Calculated properties

compound	symmetry	case	theory	remark	result
CrFeSTe	P3m1	-	SevenNet-l3i5 (machine-learned potential)	doubtful: it relaxed to a cell whose proportions differ from the given one's by over 8%	formation energy -0.11 eV/atom
SnSiO4	Cmmm	-0.8% uniaxial deformation along [100]	PBE+D3	-	strain energy 0.780 meV atom⁻¹; uniaxial stress (+ tensile, − compressive) -3.033 GPa
Sr2HfPbO6	P4/mmm	-	SevenNet-l3i5+D3(BJ) (machine-learned potential)	-	cell volume per atom 14.7 Å³ per atom
In3Ga	Cmmm	-	r²SCAN	-	lowest zone-center optical phonon frequency (negative if imaginary) 14.83 cm⁻¹
Sn3ZnO4	-	free-standing 2D crystal	revPBE+D3(BJ)	-	calculated band gap 2.64 eV
Cd2HgS2Se	P3m1	-	GGA-PBE	-	calculated band gap 0.15 eV
rock-salt germanium carbide	Fm-3m	-	MACE-MPA-0 (machine-learned potential)	-	formation energy 1.21 eV/atom
Na2MgGeO4	C2/m	(001)-plane biaxial strain: +3%	GGA-PBEsol	-	strain energy 12.82 meV atom⁻¹; average in-plane stress (tensile positive) 6.524 GPa